Simulation summary

CaPS3, ultrathin sheet / r2SCAN+D3(BJ)-ATM / electron affinity 3.9 eV